First-principles data

## Zn4CuIr3La2 in P-4m2, keeping the La2Ir3CuAl4 lattice
PBEsol results
density of states within about 0.2 eV of the Fermi energy: 0.404 states/eV per atom